Calculated properties

non-crystalline InGaZnO4, O atom (bonded to 1 In and 2 Ga; 3.48 Å from the defect) at interstitial H (charge -1; as a hydroxyl; nearest metals Ga at 2.5 Å, Ga at 2.7 Å, In at 2.8 Å, Ga at 3.2 Å and Zn at 3.2 Å)
functional: LAK on r²SCAN geometries
remark: such values missed their lab check; a learned potential made the glass; it may ionize in a larger cell; metals trap two of the electrons, and in HSE06 such forms are almost never as stable as charge +1; includes a lasting rearrangement of the glass
¹⁷O quadrupolar coupling constant C_Q: 4.66 MHz